Experimentally, MoC (phase not stated) has a work function of 3.8 eV. Calculations on the (110) surface of cubic molybdenum monocarbide (MoC) (F-43m) (9.9 Å thick layer) with PBEsol yield a work function Φ of 4.87 eV.

With PW91, we obtain for the (100) surface of orthorhombic ordered W0.5Mo0.5 (Cmmm) (9.4 Å thick layer) a work function Φ of 3.46 eV.